Relaxed structures from a DFT study of these cases:
- an O vacancy with added H near the interface of orthorhombic HfO2(100) on amorphous SiO2
- an O vacancy near the interface of orthorhombic HfO2(100) on amorphous SiO2

They can include metastable forms and reference structures, such as a clean host or a free molecule. Learned potentials proposed many of the starting structures, and made any amorphous part.

A periodic cell (HHf50O173Si37, charge +2, net moment 1 μB), relaxed in HSE06:
261
Lattice="11.2608 0 0 0.0512 11.2991 0 0 0 25.829" pbc="T T T"
O 11.149 10.229 0.007
O 6.693 1.082 0.129
O 2.854 6.015 0.134
O 4.918 7.655 0.223
O 9.25 1.911 0.283
O 0.308 6.765 0.303
O 7.213 8.852 0.258
O 4.845 4.139 0.405
O 2.424 10.916 0.372
Hf 2.386 1.83 0.912
Hf 9.056 4.116 0.911
Hf 1.065 4.95 0.884
Hf 3.522 9.289 1.057
Hf 11.222 8.578 1.153
Hf 6.777 10.689 1.233
Hf 5.864 2.786 1.324
Hf 4.594 5.868 1.251
Hf 10.409 0.604 1.396
Hf 8.167 7.383 1.374
O 8.732 10.701 1.738
O 4.202 1.606 1.78
O 10.847 3.71 1.816
O 6.522 6.192 1.866
O 1.823 8.432 1.876
O 0.917 1.095 2.431
O 7.649 3.328 2.399
O 1.996 3.393 2.405
O 5.3 10.062 2.401
O 8.827 5.592 2.549
O 9.858 7.911 2.527
O 3.197 5.573 2.629
O 6.446 1.02 2.703
O 4.113 7.9 2.667
O 10.98 10.189 2.653
O 0.695 6.129 2.922
O 5.273 3.995 3.017
O 7.45 8.626 2.993
O 2.997 10.693 3.021
O 9.75 1.62 3.089
Hf 4.573 0.513 3.575
Hf 0.238 2.836 3.561
Hf 7.004 5.096 3.599
Hf 2.361 7.287 3.565
Hf 9.204 9.668 3.664
Hf 7.904 1.808 3.976
Hf 3.396 4.052 3.958
Hf 10.23 6.285 3.964
Hf 5.599 8.565 3.954
Hf 1.243 10.837 3.954
O 3.469 1.964 4.457
O 10.275 4.229 4.488
O 5.788 6.502 4.485
O 1.251 8.757 4.513
O 8.043 11.06 4.516
O 0.499 1.286 5.009
O 7.255 3.559 5.032
O 9.5 8.082 5.018
O 5.017 10.329 5.031
O 2.721 5.802 5.075
O 1.644 3.537 5.168
O 8.398 5.82 5.178
O 10.646 10.339 5.228
O 6.14 1.302 5.291
O 3.936 8.052 5.326
O 9.113 2.023 5.728
O 4.63 4.25 5.699
O 0.146 6.525 5.676
O 6.893 8.817 5.686
O 2.438 11.046 5.726
Hf 2.281 1.799 6.229
Hf 9.047 4.068 6.217
Hf 4.539 6.286 6.225
Hf 11.284 8.6 6.206
Hf 6.803 10.864 6.242
Hf 8.038 7.411 6.535
Hf 10.309 0.632 6.561
Hf 5.829 2.871 6.617
Hf 1.326 5.107 6.569
Hf 3.62 9.658 6.624
O 10.868 3.967 7.122
O 8.623 10.808 7.139
O 4.098 1.748 7.174
O 6.337 6.269 7.15
O 1.85 8.583 7.177
O 0.818 1.133 7.587
O 3.089 5.681 7.648
O 9.789 7.946 7.594
O 7.607 3.427 7.69
O 5.378 10.238 7.683
O 8.678 5.66 7.766
O 10.979 10.153 7.794
O 6.479 1.187 7.937
O 1.962 3.41 7.86
O 4.199 8.008 8.017
O 0.701 6.295 8.24
O 7.452 8.59 8.348
O 9.736 1.711 8.385
O 5.252 3.979 8.38
O 3.043 10.805 8.383
Hf 2.38 7.394 8.778
Hf 9.142 9.729 8.817
Hf 4.699 0.673 8.896
Hf 0.172 2.883 8.862
Hf 6.918 5.195 8.851
Hf 10.097 6.373 9.071
Hf 1.178 10.81 9.11
Hf 7.911 1.935 9.287
Hf 3.416 4.093 9.275
Hf 5.682 8.732 9.324
O 10.219 4.295 9.704
O 5.915 6.723 9.816
O 3.505 1.984 9.91
O 1.31 8.738 9.875
O 8.136 11.208 9.894
O 0.584 1.253 10.111
O 9.5 8.12 10.183
O 2.564 5.874 10.275
O 10.617 10.341 10.307
O 7.291 3.715 10.394
O 8.356 5.94 10.381
O 5.026 10.5 10.354
O 6.182 1.492 10.61
O 1.585 3.58 10.582
O 11.184 6.429 10.81
O 3.941 8.207 10.863
O 2.217 10.949 11.015
O 9.192 2.213 11.074
O 4.595 4.17 11.055
O 6.935 9.003 11.067
Hf 4.473 6.229 11.21
Hf 11.146 8.511 11.332
Hf 2.189 1.671 11.407
Hf 9.082 4.272 11.412
Hf 10.107 0.485 11.642
Hf 6.835 11.016 11.643
Hf 1.318 5.392 11.803
Hf 7.977 7.477 11.882
Hf 3.582 9.876 11.996
Hf 5.998 3.049 12.07
O 6.123 6.239 12.423
O 8.556 11.154 12.546
O 0.376 1.611 12.617
O 10.932 4.187 12.567
O 0.912 7.28 12.706
O 3.516 0.843 12.824
O 9.611 8.303 12.8
O 11.017 10.259 12.845
O 8.801 5.77 12.918
O 3.09 6.027 12.876
O 6.143 1.272 13.105
O 5.257 10.342 13.111
O 7.721 3.643 13.169
O 1.957 3.516 13.276
Si 0.369 3.002 13.418
O 4.591 3.346 13.536
H 0.699 7.418 13.638
O 7.197 8.011 13.712
O 2.595 9.439 13.674
Si 4.846 0.536 13.752
Si 10.196 9.345 13.928
Si 6.192 6.825 13.982
Si 8.135 4.923 14.153
Si 3.263 3.573 14.373
Si 3.322 6.403 14.469
O 4.74 7.159 14.563
O 0.199 8.676 14.715
O 6.809 5.58 14.81
O 11.068 2.807 14.86
Si 1.802 8.879 14.97
O 9.139 9.679 15.089
O 3.206 4.965 15.174
O 2.264 7.343 15.195
O 4.707 0.699 15.355
O 2.842 2.408 15.409
O 9.174 4.893 15.378
O 0.369 0.406 15.9
Si 11.028 1.867 16.177
Si 4.064 1.862 16.334
O 9.544 7.378 16.353
O 1.875 9.682 16.369
O 9.476 1.671 16.547
O 5.026 3.169 16.471
Si 9.236 8.966 16.571
Si 9.53 5.801 16.703
Si 0.641 10.529 17.013
O 7.458 3.141 17.236
O 10.916 5.161 17.233
O 0.56 2.687 17.311
O 10.533 9.675 17.261
O 7.838 9.164 17.394
Si 5.997 3.623 17.69
O 3.624 1.431 17.823
Si 8.655 2.25 17.813
O 8.537 5.583 17.926
O 6.03 5.193 18.104
Si 11.092 3.846 18.179
O 1.043 11.244 18.401
O 8.025 1.031 18.646
O 9.688 3.174 18.662
Si 7.312 5.828 18.919
Si 7.111 8.927 18.86
O 5.528 2.764 18.968
O 5.495 9.052 19.135
O 7.353 7.391 19.245
Si 4.225 1.872 19.291
O 0.733 4.226 19.429
O 1.294 6.848 19.655
O 10.122 11.294 19.839
Si 8.489 0.125 19.9
O 7.83 9.979 19.852
Si 0.399 10.906 19.856
O 0.552 9.322 19.977
O 4.676 0.543 20.057
O 3.29 2.685 20.347
O 7.471 5.066 20.327
O 3.09 8.703 20.334
Si 1.201 5.408 20.391
Si 1.556 8.203 20.508
Si 4.695 8.777 20.545
O 2.675 5.123 20.949
O 1.04 0.401 21.064
O 8.124 0.9 21.244
O 5.116 4.323 21.177
O 5.189 7.433 21.302
Si 3.599 3.904 21.405
Si 4.705 0.189 21.64
Si 6.621 4.623 21.628
O 5.069 9.918 21.635
O 0.193 5.515 21.653
O 1.069 7.944 22.037
O 7.298 3.277 22.188
O 3.299 0.457 22.335
O 5.803 1.083 22.412
Si 7.298 1.682 22.352
Si 1.718 0.647 22.495
O 6.519 5.778 22.766
Si 0.444 6.642 22.79
Si 5.468 7.013 22.841
O 3.399 3.65 22.998
O 1.403 2.12 23.093
O 4.096 6.68 23.621
O 10.343 6.786 23.64
O 1.256 10.88 23.618
O 8.081 1.409 23.747
O 6.158 8.213 23.715
O 1.601 6.24 23.826
Si 2.513 2.831 24.076
Si 2.823 6.957 24.613
O 3.303 1.729 24.935
O 2.653 8.479 25.133
Si 7.887 1.922 25.231
Si 10.119 6.439 25.218
Si 5.846 8.679 25.207
Si 1.137 11.067 25.198
O 1.858 3.564 25.435
O 10.608 4.786 25.465
O 7.394 3.418 25.597
O 5.178 10.101 25.609
O 0.571 1.229 25.731
O 8.578 5.892 25.782
O 9.616 7.98 25.817

A periodic cell (Hf50O173Si37, charge +2), relaxed in r2SCAN:
260
Lattice="11.2608 0 0 0.0512 11.2991 0 0 0 25.829" pbc="T T T"
O 6.663 1.087 0.111
O 2.835 6.02 0.142
O 4.897 7.653 0.217
O 9.227 1.906 0.279
O 0.287 6.76 0.308
O 7.194 8.849 0.263
O 4.811 4.133 0.403
O 2.405 10.915 0.37
Hf 2.378 1.836 0.907
Hf 9.037 4.114 0.906
Hf 1.049 4.942 0.872
Hf 3.503 9.287 1.048
Hf 11.207 8.586 1.142
Hf 4.579 5.869 1.249
Hf 6.759 10.698 1.218
Hf 5.847 2.785 1.319
Hf 10.394 0.612 1.391
Hf 8.157 7.384 1.373
O 8.714 10.696 1.728
O 4.191 1.59 1.772
O 10.831 3.689 1.804
O 6.512 6.181 1.854
O 1.807 8.417 1.864
O 0.91 1.093 2.426
O 7.639 3.324 2.392
O 1.987 3.397 2.401
O 5.297 10.058 2.396
O 8.822 5.587 2.549
O 9.856 7.907 2.523
O 3.199 5.574 2.642
O 10.966 10.19 2.642
O 6.437 1.02 2.695
O 4.103 7.901 2.66
O 0.687 6.106 2.934
O 5.26 3.975 3.024
O 7.442 8.598 3.007
O 2.985 10.675 3.017
O 9.733 1.613 3.093
Hf 4.566 0.511 3.571
Hf 0.228 2.839 3.559
Hf 6.994 5.096 3.598
Hf 2.353 7.289 3.566
Hf 9.191 9.668 3.659
Hf 5.588 8.56 3.949
Hf 1.228 10.836 3.94
Hf 7.887 1.811 3.97
Hf 3.382 4.05 3.962
Hf 10.221 6.284 3.965
O 3.438 1.95 4.444
O 10.253 4.218 4.483
O 5.762 6.488 4.476
O 1.211 8.745 4.489
O 8.015 11.052 4.505
O 0.476 1.285 5.001
O 7.234 3.559 5.032
O 9.482 8.082 5.019
O 4.995 10.324 5.027
O 2.694 5.804 5.086
O 1.628 3.535 5.18
O 8.382 5.818 5.183
O 10.622 10.345 5.214
O 6.107 1.302 5.278
O 3.917 8.045 5.312
O 9.081 2.017 5.738
O 4.606 4.242 5.703
O 0.112 6.507 5.709
O 6.868 8.805 5.699
O 2.405 11.028 5.726
Hf 2.263 1.786 6.223
Hf 9.033 4.071 6.22
Hf 4.525 6.284 6.228
Hf 11.262 8.609 6.2
Hf 6.789 10.864 6.238
Hf 8.028 7.409 6.547
Hf 10.29 0.63 6.553
Hf 5.812 2.868 6.611
Hf 1.308 5.106 6.575
Hf 3.606 9.649 6.611
O 10.861 3.939 7.11
O 6.333 6.238 7.133
O 1.846 8.519 7.111
O 8.606 10.785 7.127
O 4.079 1.737 7.165
O 0.795 1.137 7.58
O 9.788 7.946 7.604
O 7.585 3.427 7.692
O 3.086 5.65 7.665
O 5.37 10.22 7.679
O 8.684 5.659 7.786
O 10.969 10.158 7.778
O 6.468 1.184 7.92
O 1.952 3.382 7.877
O 4.176 8 8.007
O 0.693 6.243 8.314
O 9.719 1.701 8.398
O 5.211 3.972 8.393
O 7.437 8.54 8.375
O 3.022 10.797 8.375
Hf 2.351 7.405 8.767
Hf 9.134 9.729 8.835
Hf 4.7 0.654 8.892
Hf 0.14 2.897 8.874
Hf 6.913 5.177 8.858
Hf 10.069 6.413 9.11
Hf 1.152 10.838 9.093
Hf 7.899 1.922 9.291
Hf 3.364 4.04 9.262
Hf 5.653 8.72 9.325
O 10.192 4.313 9.692
O 5.733 6.622 9.738
O 1.235 8.769 9.72
O 8.049 11.18 9.843
O 3.498 1.989 9.899
O 0.592 1.287 10.115
O 9.505 8.154 10.204
O 2.727 5.888 10.258
O 10.599 10.406 10.309
O 5.013 10.488 10.328
O 7.315 3.704 10.392
O 8.291 5.974 10.394
O 6.154 1.492 10.597
O 1.62 3.631 10.592
O 11.05 6.402 10.944
O 3.99 8.215 10.899
O 4.668 4.263 10.987
O 2.158 10.915 11.043
O 9.213 2.224 11.096
O 6.907 8.942 11.068
Hf 4.542 6.275 11.338
Hf 2.182 1.67 11.413
Hf 9.113 4.299 11.418
Hf 11.252 8.559 11.365
Hf 6.797 10.981 11.618
Hf 10.138 0.507 11.692
Hf 1.361 5.584 11.836
Hf 8.079 7.525 11.914
Hf 6.017 3.035 12.059
Hf 3.477 9.807 12.069
O 1.452 7.587 12.241
O 6.156 6.365 12.483
O 8.542 11.127 12.484
O 0.419 1.69 12.626
O 10.96 4.274 12.589
O 3.494 0.848 12.819
O 9.732 8.267 12.82
O 8.789 5.778 12.929
O 11.041 10.299 12.889
O 3.233 6.023 12.96
O 6.127 1.244 13.089
O 5.222 10.309 13.079
O 7.704 3.649 13.178
O 1.976 3.656 13.325
Si 0.407 3.09 13.431
O 4.598 3.363 13.473
Si 4.824 0.502 13.734
O 7.309 8.082 13.768
O 2.656 9.51 13.835
Si 10.267 9.323 13.96
Si 6.271 6.929 14.058
Si 8.135 4.924 14.167
Si 3.307 3.617 14.378
Si 3.432 6.423 14.556
O 4.816 7.258 14.645
O 0.233 8.625 14.721
O 6.834 5.624 14.838
O 11.101 2.821 14.865
Si 1.805 8.817 15.025
O 9.175 9.681 15.084
O 3.382 4.972 15.245
O 2.308 7.298 15.245
O 4.691 0.664 15.339
O 2.87 2.427 15.382
O 9.19 4.871 15.379
O 0.416 0.383 15.89
Si 11.078 1.852 16.164
Si 4.071 1.842 16.316
O 5.077 3.118 16.448
O 9.543 7.37 16.357
O 9.522 1.651 16.533
O 1.848 9.599 16.451
Si 9.231 8.963 16.567
Si 9.551 5.789 16.702
Si 0.638 10.511 17.029
O 7.499 3.13 17.224
O 10.942 5.147 17.225
O 0.607 2.672 17.306
O 10.505 9.689 17.286
O 7.815 9.156 17.367
Si 6.028 3.589 17.678
O 3.618 1.43 17.811
Si 8.693 2.228 17.796
O 8.564 5.56 17.931
O 6.048 5.163 18.092
Si 11.127 3.829 18.17
O 1.021 11.262 18.408
O 8.042 1.004 18.61
O 9.724 3.147 18.658
Si 7.099 8.915 18.839
Si 7.325 5.81 18.909
O 5.551 2.73 18.958
O 5.483 9.041 19.122
O 7.348 7.378 19.222
Si 4.228 1.86 19.281
O 0.765 4.218 19.423
O 1.304 6.851 19.659
O 7.819 9.963 19.838
Si 8.474 0.112 19.887
Si 0.391 10.911 19.863
O 10.108 11.284 19.88
O 4.663 0.525 20.05
O 0.552 9.325 19.988
O 3.299 2.684 20.341
O 7.491 5.063 20.327
Si 1.209 5.406 20.39
O 3.09 8.722 20.352
Si 1.559 8.207 20.517
Si 4.7 8.777 20.544
O 2.677 5.127 20.972
O 1.042 0.421 21.057
O 5.126 4.332 21.142
O 8.074 0.906 21.212
O 5.186 7.421 21.293
Si 3.614 3.904 21.4
Si 4.703 0.179 21.638
Si 6.625 4.625 21.621
O 0.182 5.511 21.642
O 5.101 9.913 21.634
O 1.077 7.936 22.05
O 7.293 3.282 22.199
O 3.296 0.424 22.341
Si 7.279 1.684 22.344
O 5.776 1.102 22.417
Si 1.719 0.652 22.49
O 6.511 5.772 22.77
Si 0.435 6.63 22.787
Si 5.456 7.005 22.837
O 3.444 3.646 23
O 1.425 2.134 23.082
O 4.077 6.672 23.613
O 10.33 6.785 23.633
O 1.233 10.89 23.611
O 8.072 1.398 23.736
O 6.147 8.206 23.712
O 1.581 6.208 23.834
Si 2.537 2.836 24.07
Si 2.803 6.949 24.608
O 3.313 1.726 24.937
O 2.624 8.477 25.12
Si 7.867 1.923 25.216
Si 10.101 6.438 25.21
Si 5.829 8.677 25.202
Si 1.117 11.073 25.191
O 1.863 3.57 25.424
O 10.593 4.777 25.451
O 7.374 3.424 25.583
O 5.157 10.104 25.594
O 0.558 1.241 25.724
O 8.559 5.891 25.776
O 9.598 7.986 25.807
O 11.122 10.238 25.824

A periodic cell (Hf50O173Si37), relaxed in r2SCAN:
260
Lattice="11.2608 0 0 0.0512 11.2991 0 0 0 25.829" pbc="T T T"
O 9.638 7.978 0.003
O 11.153 10.226 0.026
O 6.699 1.078 0.138
O 2.866 6.012 0.164
O 4.928 7.639 0.216
O 9.264 1.908 0.301
O 0.333 6.763 0.324
O 7.23 8.843 0.267
O 4.846 4.136 0.421
O 2.439 10.914 0.384
Hf 2.399 1.839 0.943
Hf 1.083 4.954 0.949
Hf 9.068 4.116 0.95
Hf 3.539 9.291 1.081
Hf 11.247 8.579 1.182
Hf 6.8 10.689 1.25
Hf 4.613 5.871 1.286
Hf 10.421 0.613 1.432
Hf 5.872 2.789 1.353
Hf 8.192 7.38 1.401
O 8.751 10.701 1.743
O 4.219 1.588 1.78
O 10.861 3.683 1.837
O 6.552 6.178 1.868
O 1.848 8.415 1.885
O 0.946 1.088 2.446
O 7.669 3.316 2.416
O 2.016 3.392 2.43
O 5.315 10.048 2.393
O 9.891 7.899 2.549
O 8.858 5.585 2.57
O 4.149 7.876 2.642
O 6.462 1.011 2.719
O 3.216 5.562 2.661
O 10.995 10.19 2.668
O 0.72 6.1 2.944
O 5.29 3.982 3.036
O 7.478 8.621 2.995
O 3.015 10.666 3.022
O 9.764 1.613 3.116
Hf 4.592 0.506 3.599
Hf 0.262 2.838 3.607
Hf 7.031 5.093 3.639
Hf 2.414 7.293 3.608
Hf 9.237 9.658 3.705
Hf 7.916 1.807 4.012
Hf 3.418 4.054 4.013
Hf 10.266 6.275 4.009
Hf 5.63 8.553 3.958
Hf 1.259 10.834 3.974
O 3.476 1.953 4.456
O 10.294 4.213 4.513
O 5.794 6.489 4.473
O 1.24 8.742 4.494
O 8.058 11.048 4.521
O 0.503 1.283 5.014
O 7.264 3.555 5.049
O 9.524 8.073 5.04
O 5.038 10.312 5.015
O 2.731 5.801 5.11
O 1.665 3.532 5.212
O 8.43 5.803 5.197
O 3.918 8.046 5.241
O 10.667 10.338 5.245
O 6.145 1.29 5.304
O 4.645 4.239 5.724
O 0.164 6.502 5.725
O 6.909 8.784 5.684
O 2.445 11.034 5.722
O 9.116 2.017 5.756
Hf 2.291 1.79 6.266
Hf 9.064 4.071 6.281
Hf 4.548 6.319 6.267
Hf 0.068 8.597 6.25
Hf 6.82 10.849 6.268
Hf 10.313 0.628 6.596
Hf 1.354 5.109 6.648
Hf 8.082 7.394 6.58
Hf 3.631 9.632 6.605
Hf 5.832 2.863 6.651
O 6.394 6.191 7.101
O 1.905 8.507 7.127
O 4.106 1.722 7.184
O 10.89 3.948 7.16
O 8.632 10.781 7.155
O 0.825 1.125 7.58
O 9.862 7.923 7.618
O 5.391 10.195 7.647
O 7.607 3.42 7.701
O 3.141 5.63 7.676
O 8.749 5.66 7.82
O 4.258 7.933 7.842
O 10.989 10.166 7.797
O 6.497 1.144 7.946
O 1.98 3.366 7.911
O 0.763 6.226 8.346
O 7.491 8.517 8.323
O 9.734 1.735 8.421
O 5.238 3.925 8.421
O 3.063 10.762 8.372
Hf 4.723 0.627 8.941
Hf 0.178 2.878 8.933
Hf 6.922 5.191 8.891
Hf 2.489 7.386 8.866
Hf 9.187 9.694 8.863
Hf 1.205 10.791 9.115
Hf 10.167 6.411 9.173
Hf 7.895 1.908 9.331
Hf 3.414 4.002 9.331
Hf 5.681 8.661 9.273
O 1.2 8.729 9.638
O 5.669 6.567 9.668
O 10.288 4.342 9.828
O 8.229 11.203 9.939
O 3.501 1.924 9.971
O 0.613 1.219 10.089
O 2.731 5.786 10.228
O 9.549 8.136 10.198
O 10.665 10.332 10.338
O 5.097 10.414 10.256
O 7.27 3.691 10.386
O 8.379 5.945 10.375
O 3.848 8.149 10.507
O 6.147 1.433 10.596
O 1.593 3.521 10.603
O 6.96 8.908 10.943
O 4.631 4.263 11.043
O 0.034 6.597 11.009
O 9.105 2.19 11.141
O 2.181 10.78 11.099
Hf 4.442 6.362 11.42
Hf 0.2 8.672 11.435
Hf 2.148 1.549 11.492
Hf 9.004 4.254 11.475
Hf 9.949 0.4 11.655
Hf 6.702 10.906 11.654
Hf 1.239 5.278 11.824
Hf 8.22 7.534 11.811
Hf 5.889 3.024 12.092
O 6.366 6.321 12.127
Hf 3.338 9.467 12.168
O 10.813 3.994 12.495
O 0.268 1.478 12.596
O 8.444 11.013 12.564
O 3.031 5.748 12.823
O 9.891 8.159 12.835
O 3.466 0.965 12.907
O 10.999 10.283 12.915
O 8.765 5.785 12.959
O 6.078 1.24 13.103
O 4.601 7.704 13.117
O 5.184 10.316 13.065
O 1.895 3.254 13.234
O 7.457 3.778 13.199
Si 0.275 2.873 13.391
Si 6.085 7.196 13.535
O 7.282 8.234 13.517
O 4.536 3.384 13.574
Si 4.778 0.472 13.744
O 0.812 5.864 13.747
Si 10.324 9.243 13.983
O 2.673 9.78 14.032
Si 7.802 5.13 14.116
Si 2.298 6.084 14.303
Si 3.153 3.471 14.362
O 6.465 5.98 14.589
O 0.326 8.64 14.78
O 10.996 2.695 14.855
Si 1.901 8.875 15.101
O 9.203 9.593 15.096
O 2.87 4.839 15.169
O 2.584 7.402 15.165
O 4.737 0.64 15.373
O 2.829 2.303 15.444
O 8.693 4.959 15.449
O 0.392 0.293 15.934
Si 11.031 1.757 16.171
Si 4.078 1.795 16.335
O 9.495 7.337 16.405
O 5.017 3.131 16.494
O 9.481 1.543 16.581
Si 9.215 8.929 16.591
O 1.851 9.52 16.607
Si 9.394 5.751 16.687
O 10.792 5 17.027
Si 0.618 10.447 17.094
O 7.464 3.077 17.248
O 0.555 2.609 17.299
O 7.795 9.149 17.396
O 10.474 9.64 17.352
Si 6.005 3.578 17.695
Si 8.65 2.165 17.815
O 3.663 1.369 17.85
Si 11.049 3.794 18.095
O 6.064 5.153 18.101
O 8.607 5.553 18.068
O 0.969 11.252 18.458
O 7.987 0.964 18.657
O 9.686 3.09 18.665
Si 7.076 8.904 18.86
O 5.541 2.75 19.004
Si 7.309 5.796 18.96
O 5.462 9.059 19.153
Si 4.243 1.841 19.31
O 0.671 4.302 19.321
O 7.293 7.367 19.253
O 1.273 6.882 19.665
Si 8.432 0.087 19.934
O 7.808 9.923 19.883
Si 0.352 10.924 19.917
O 10.067 11.285 19.95
O 4.721 0.539 20.115
O 0.526 9.342 20.07
Si 1.16 5.417 20.349
O 3.281 2.651 20.357
O 7.452 5.054 20.381
O 3.076 8.722 20.379
Si 1.545 8.215 20.552
Si 4.686 8.778 20.574
O 2.629 5.09 20.905
O 1.004 0.451 21.098
O 5.078 4.341 21.171
O 8.007 0.874 21.255
O 5.184 7.421 21.313
Si 3.566 3.893 21.4
O 0.177 5.502 21.64
Si 4.695 0.175 21.697
Si 6.578 4.609 21.661
O 5.07 9.903 21.681
O 1.086 7.913 22.082
O 7.234 3.257 22.23
O 3.269 0.437 22.348
Si 7.251 1.663 22.405
Si 1.695 0.665 22.528
O 5.757 1.064 22.528
O 6.488 5.757 22.805
Si 0.451 6.598 22.809
Si 5.454 7.008 22.861
O 3.385 3.664 23.002
O 1.396 2.141 23.124
O 4.073 6.678 23.621
O 1.234 10.887 23.639
O 10.351 6.756 23.658
O 6.164 8.205 23.721
O 8.097 1.408 23.766
O 1.605 6.18 23.846
Si 2.518 2.847 24.107
Si 2.811 6.942 24.638
O 3.314 1.732 24.942
O 2.638 8.472 25.136
Si 10.138 6.429 25.247
Si 5.86 8.673 25.22
Si 1.14 11.067 25.226
Si 7.899 1.924 25.256
O 1.875 3.575 25.469
O 10.63 4.778 25.5
O 7.404 3.423 25.611
O 5.187 10.098 25.603
O 0.582 1.236 25.75
O 8.591 5.885 25.796
